DFT results

With r²SCAN-D4/SMD//B3LYP-D4, we obtain for the aqueous cleavage of the Si-H bond of Si-H on the dimer of a nine-atom cage cut from Si(100) and capped with H (a cluster model of silicon) by NH2O⁻ (3 further explicit waters, etchant at 1 mol/L, associative path) (remark: this method missed its lab check; the change with temperature is unreliable) a log₁₀(k_TST/s⁻¹) per bond (80 °C, [etchant] = 1 M) of 0.7. Calculations on S on O's site in HfZrO4 [Pc] (on the O site with 2 Hf + 1 Zr neighbours at a mean 2.11 Å, net spin 1 μB at charge +1 and 0 μB at charge 0) with HISS (remark: one charge is never the lowest (negative U)) yield a total mass-weighted distortion ΔQ (+1/0) of 2.71 amu^½ Å and a maximum ionic displacement between the +1 and 0 charge states of 0.26 angstrom. With r²SCAN-D4/SMD//B3LYP-D4, we obtain for the oxidation of the Si-Si bond in the SiH₃-SiH₃ cluster (a model for silicon) by H₂O₂ in aqueous medium (no further explicit waters, etchant at 1 mol/L, one-step oxidation) (remark: this method missed its lab check; another saddle is lower in this method) a maximum Gibbs energy rise from the reactants or any minimum to a later transition state at 25 °C of 152.1 kJ mol⁻¹ and a log₁₀(k_TST/s⁻¹) per bond (25 °C, [etchant] = 1 M) of -13.9. Calculations on incoming H atom adsorbed on Ir(211) with 1.8 CH₂CHCH₂ per nm² already on the surface (1.09 nm² cell) with rev-vdW-DF2 yield a shortest H–Ir bond length between adsorbate and surface of 1.80 angstrom. With r²SCAN+rVV10, we obtain for Ge(100)-(2×1):H (one H on each dimer atom) with 1.6 H per nm² replaced by Cl (1.28 nm² cell) (remark: from a provisional projection) an average Cl–Ge ICOHP of added Cl bonded to 1 Ge of -6.05 eV and an ICOBI-derived mean bond order of Cl–Ge bonds formed by added Cl having 1 Ge in the first coordination shell of 0.85. With r²SCAN+rVV10, we obtain for the band of the C-O stretch of CO bonded to Ru (the higher in wavenumber of 2 such; one mode per cell) at the reacting site before the step O-Ru(C5H5)(CO)2* + H2O → O-Ru(OH)(CO)2* + CpH (earlier: RuCpEt(CO)2 binds at O-H and loses Et as C2H6) on α-cristobalite SiO₂(101) slab bearing 4.9 single silanols (≡Si-OH) per square nanometer of surface (1.6 nm² cell) (remark: such values missed their lab check in r2SCAN+rVV10) a harmonic frequency ω of 2098 cm⁻¹ and an ω_harm (D in place of H) of 2098 cm⁻¹. With ωB97M-V//ωB97X-D3(BJ), we obtain for the gas-phase ion-pair formation e⁻ + Ti(SiH3)(NMe2)3 → Ti(NMe2)3⁺ + SiH3⁻ + e⁻ (remark: not checked against measurements) a reaction threshold energy from thermochemistry at 0 K of 6.70 eV. Calculations on the Cd-In pair (Cd_Ga–In_Ga) in GaN (charge 0, spin 1/2, about Cs symmetry, nucleus: Ga with 4 N at 1.93 to 1.95 Å, 1.95 Å from the atom with the most spin, mean of 2 alike) with DFT-HSE06 yield a C_Q(⁶⁹Ga) of 14.1 MHz, a quadrupole asymmetry parameter of 0.05, a local spin population from Voronoi analysis of -0.005 electrons, a s-projected spin magnetization within the atom's PAW sphere of -0.005 electrons, an integrated p spin density inside the atomic PAW sphere of -0.007 electrons and a d-projected spin magnetization within the atom's PAW sphere of 0.007 electrons. With HISS, we obtain for Cu at an interstitial site (Cuᵢ) in α-Al₂O₃ (net spin 2 μB at charge +3 and 1 μB at charge +2) (remark: this method missed its lab check) a triple donor level (3+/2+) above E_v of 1.11 eV and a triple donor level (3+/2+) below E_c of 8.33 eV. With DFT-r2SCAN, we obtain for Y at the Σ19 (116)[11̄0] symmetric tilt grain boundary in bcc Mo (substituting for Mo 2.1 Å from the boundary plane, one solute atom per 0.61 nm²) (remark: this method missed its lab check) an impurity segregation energy with respect to the substitutional position in bulk Mo (negative = attractive) of -2.23 eV. With DFT-r2SCAN, we obtain for cleavage through a sheet of S on N sites in the (10-10) plane of TaN [P-6m2] (WC-type structure, 2.95 S per nm² or 1 per 4 primitive cells of the plane, neutral cell, cut between atomic planes 1.70 Å apart, with N outermost on one side and Ta on the other, with S on the relaxed surface after cleaving) (remark: r2SCAN probably overstates the clean faces' magnetism; the clean faces are a reconstruction, which may need heat to form) a work function φ (of the face with S, on the side cut with N outermost) of 4.68 eV. With PW6B95-D3(BJ)//ωB97X-D3(BJ), we obtain for the gas-phase abstraction Co(tmeda)Cl2 + NH2 → Co(CH3N(CH2)CH2CH2N(CH3)CH3)Cl2 + NH3 (tmeda: tetramethylethylenediamine) (remark: the same calculation in ωB97M-V missed its lab check on activation energies) an activation enthalpy ΔH‡ at 298 K for the triplet pathway from isolated reactants of 42.1 kJ mol⁻¹. With r²SCAN+rVV10//rev-vdW-DF2, we obtain for the bond-breaking step COOH* → CO* + OH* on η2-CuAl(001) (b < c < a) terminated in Al/Cu (remark: not checked against measurements) a reaction energy with each species adsorbed separately of -0.10 eV. With r²SCAN ΔSCF on r²SCAN+rVV10 geometries, we obtain for a C atom (in C5H5Co; bonded to H, 2 C and Co; one of 5 alike) of the adsorbed product of the step CoCp2 → Co(C5H5)* + C5H5* on pristine W(110) (coverage 0.88 per nm²) (remark: its lab check passed, but had no case like this; the product may have lower forms) a C 1s BE (vs. E_F, one-point calibration to experiment) of 284.47 eV. Calculations on the aqueous oxidation of the Ge-Si bond of Ge(SiH3)3-SiH3 (a cluster model of SiGe) by H2O2 with F⁻ (3 further explicit waters, etchant at 1 mol/L, its parts already together, multistep oxidation) with ωB97M-V/SMD//B3LYP-D4 (remark: this method missed its lab check) yield an electronic energy of the pre-reaction complex with respect to the separated reactants of -22.0 kJ mol⁻¹, an electronic energy of the first transition state (Si-F bond formation) relative to the separated reactants of 2.8 kJ mol⁻¹, an electronic energy of the intermediate relative to separated reactants, bond intact of -25.0 kJ mol⁻¹, an electronic energy of the second transition state relative to the separated reactants (Ge-O forms, Si-O forms, Ge-Si breaks and O-O breaks) of 45.3 kJ/mol and a product complex (PC) electronic energy relative to infinitely separated reactants of -425.9 kJ mol⁻¹. Calculations on the Al-vacancy pair (Al_Si–V_Si) in 3C-CSi [F4̄3m, No. 216] (in the lowest form on its migration path) with DFT-HSE06 (remark: the pair may not be bound; not checked against measurements) yield a minimum principal component of the elastic dipole tensor, charge state -1, Fermi level at the valence band maximum (positive for expansion) of -19.1 eV, an intermediate principal value of the force dipole tensor (elastic dipole, positive for dilation of the crystal) in the -1 charge state, E_F at the valence band top of -18.1 eV and a maximum principal elastic dipole, charge -1, E_F − E_VBM = 0 (positive for expansion) of 11.3 eV. Calculations on an O atom (bonded to 4 Ga at 1.88 to 2.21 Å) in amorphous ternary oxide containing gallium and zinc in a mole ratio of 5 to 1 (defect-free, quenched sample 5) with LAK on r²SCAN geometries (remark: such values missed their lab check; a learned potential made the glass) yield a ¹⁷O quadrupolar coupling constant C_Q of 2.72 MHz. Calculations on SiH2CH3 adsorbed on Si-terminated CoSi2(111) precovered with 16.1 Si per nm² (1.12 nm² cell) with rev-vdW-DF2 (remark: this method missed its lab check on clean surfaces) yield a formation energy taking CH₄(g), SiH₄(g) and H₂(g) as reference states of -0.55 eV and a change in adsorption energy relative to the clean surface (positive = weaker binding) of 0.09 eV. Calculations on the reaction SiH4* → SiH3* + H* on Rh(111) precovered with 11.9 F per nm² (1.01 nm² cell) with harmonic transition-state theory on rev-vdW-DF2 (remark: this method missed its lab check on clean surfaces' barriers; it may split as it lands) yield a log10 k_fwd (s⁻¹) at 200 °C of 5.8, a log10 k_fwd (s⁻¹) at 300 °C of 6.9 and a log10 k_fwd (s⁻¹) at 400 °C of 7.6. With RPBE-D3//r²SCAN+rVV10, we obtain for adsorption system of HCOOH on hydroxylated HfO₂(001) (monoclinic phase), 7.6 bridging OH nm^-2 (coverage 0.95 per nm², intact) (remark: not checked against measurements; at best metastable, as a reacted form is lower in r2SCAN+rVV10) an energy of adsorption, negative when adsorption is favorable of -0.93 eV. With HISS, we obtain for Ir on Zr's site in monoclinic ZrO2 [P21/c] (net spin 2 μB at charge +1 and 1 μB at charge 0) (remark: the spin is unsure; the host also self-traps holes; from an extrapolated curve; such barriers missed their lab check, and real ones can be far lower) a ΔE_b for hole capture, q = 0 (classical, from potential energy curves along the configuration coordinate) of 0.39 eV. Calculations on the band of the As-H stretch of AsH2 bonded to Si (the higher in wavenumber of 2 such; one mode per cell) at the reacting site after the step AsH3(g) → AsH2* + H* (at the two atoms of one dimer (bare Si and bare C)) on clean 2×1-reconstructed Si(001) surface (2.4 nm² cell) with rev-vdW-DF2 (remark: the product may have lower forms) yield an avg. bond length (stretching bonds) of 1.538 angstrom. With ωB97M-V without VV10//ωB97X-D3(BJ), we obtain for gaseous WCl5(py) (name: pentachloro(pyridine)tungsten) (remark: not checked against measurements) an average static electronic dipole polarizability of 27.6 Å3. Calculations on a ferroelectric Pca2_1 Hf₀.₅Zr₀.₅O₂(001) film sandwiched between Mo(110) electrodes under short-circuit conditions (8 cation planes thick, ordered alloy, bcc Mo strained to fit the film, abrupt single-domain model, polarization counted from cubic fluorite, with Ru in place of the metal of the electrode's first plane at its top interface, polarized away from the top interface) with PBEsol on r²SCAN+rVV10 geometries (remark: the same calculation in HSE06 missed its lab check) yield a φ_Bn at the interface where P points from the electrode into the film of 1.59 eV, a conduction-band offset from the electrode Fermi level (P toward the interface) of 1.26 eV, a p-type Schottky barrier with polarisation pointing away from the interface of 2.43 eV and a φ_Bp at the interface where P points from the film into the electrode of 2.76 eV. Calculations on an O atom (bonded to 1 Ga and 3 Zn; 2.79 Å from the defect) at an O vacancy (charge +2; the missing O was bonded to 1 Ga and 3 Zn; nearest metals Ga at 1.8 Å, Zn at 2.0 Å, Zn at 2.3 Å, Zn at 2.5 Å and Ga at 2.9 Å) in amorphous In-Ga-Zn oxide (In:Ga:Zn = 1:1:4) with DFT-r2SCAN (remark: such values missed their lab check; a learned potential made the glass) yield a ¹⁷O quadrupolar coupling constant C_Q of -2.78 MHz and a η (EFG) of 0.31. Calculations on the acid–base equilibrium [Pb(NH₃)₂(H₂O)₃]²⁺ ⇌ H⁺ + [Pb(NH₃)₂(OH)(H₂O)₂]⁺ in aqueous medium with PBE0-D3(BJ)/SMD//B3LYP-D4 with 12 explicit outer waters (remark: the same calculation in ωB97M-V/SMD missed its lab check; the method's mean absolute error on like measurements is 2.2 log units) yield an acid dissociation exponent at 25 °C of 6.0. With RPBE//rev-vdW-DF2, we obtain for the reaction Al(N(CH3)2)3* → Al(N(CH3)2)2* + N(CH3)2* on Al/Ni-terminated NiAl(110) precovered with 3.0 (Cp) per nm² (1.64 nm² cell) (remark: the layer rearranges into a higher form than its reference, and a lower one may exist) a transition-state level on the energy profile, with the gas-phase reactant as zero of 2.36 eV. With DD-r²SCAN, we obtain for P at the S position (P_S) in sphalerite (SZn) (net spin 1 μB at charge +2 and 0 μB at charge +1) (remark: one charge is never the lowest (negative U); from an extrapolated curve; such values missed their lab check) a relaxation energy in charge state +2, from the equilibrium geometry of charge state +1 of 0.58 eV and a Huang–Rhys factor on the q = +2 potential energy surface, starting from the q = +1 structure of 38. With RPBE, we obtain for Sb substituting for Si at the metastable form of the coincidence interface of Si-terminated NiSi2(111) with N-terminated TiN(111) (one solute atom per 0.88 nm², matched at 7:12 surface cells, rotated by 10.9°, TiN strained by -2.8% and -2.8%) (remark: the same calculation in r2SCAN missed its lab check; an idealized interface, with no sites tried inside the TiN; the clean interface may be only metastable; the fracture surfaces are metastable; the conductor would break within itself first) a solute-induced change in the work of separation per solute atom in the Rice-Wang model, solute on the NiSi₂ side after fracture (negative = embrittling) of -1.63 eV. With r²SCAN+rVV10//rev-vdW-DF2, we obtain for the reaction Ni(tmeda)Cl2* → Ni(CH3N(CH2)CH2CH2N(CH3)CH3)Cl2* + H* on Ni/Si-terminated NiSi(111) precovered with 2.6 H per nm² (1.54 nm² cell, tmeda: tetramethylethylenediamine) (remark: the same calculation in rev-vdW-DF2 missed its lab check on clean surfaces' barriers; only an estimate, as no saddle converged; may be bound too weakly, as this method favours another spin) a transition-state level on the energy profile, with the gas-phase reactant as zero of 0.88 eV. Calculations on a Zn atom (bonded to 3 O and 1 H; to 4 O without the defect; 1.77 Å from the defect) at an O vacancy holding two H (charge 0; as two H on metals; the missing O was bonded to 1 Ga and 2 Zn; nearest metals Ga at 1.8 Å, Zn at 2.0 Å, Zn at 2.1 Å, Zn at 2.8 Å and Zn at 3.7 Å) in amorphous ternary oxide containing gallium and zinc in a mole ratio of 1 to 1 with DFT-r2SCAN (remark: such values missed their lab check; a learned potential made the glass) yield a ⁶⁷Zn quadrupole coupling constant (C_Q) of -19.4 MHz and a η (EFG) of 0.49. With LAK ΔSCF on r²SCAN geometries, we obtain for the nearest metal to an H on metal at an O vacancy holding one H (charge +1) in amorphous ternary oxide containing indium and gallium in a mole ratio of 1 to 1 (remark: not checked against measurements; a learned potential made the glass; without the cell's charged background, about 0.2 eV higher per unit of positive charge; some sites aren't minima in HSE06; some sites include a lasting rearrangement of the glass) an avg. ΔBE(In 3d) (7 In sites, vs. mean In BE of the defect-free film) of 0.22 eV, a lowest In 3d chemical shift from the mean indium binding energy in the defect-free film (7 sites where the atom is indium) of -0.15 eV, a highest In 3d core-level shift among 7 In sites, relative to the mean In 3d binding energy of the defect-free film of 0.54 eV, a relative In 3d binding energy (In mean in the defect-free film set to zero), mean across the 3 sites with 4 O + 1 H coordination of 0.32 eV and a relative In 3d binding energy (In mean in the defect-free film set to zero), mean across the 3 sites with 5 O + 1 H coordination of 0.08 eV.